First-principles data

r²SCAN predicts that ordered Mg0.5Zn0.5O (Pmc21) has a volume of 11.8 Å^3/atom.